electron-induced dipolar dissociation of gaseous MoO₂S into O⁻ and MoOS⁺
functional: PBE0-D3(BJ)//ωB97X-D3(BJ)
remark: not checked against measurements
thermochemical onset at 0 K: 12.64 eV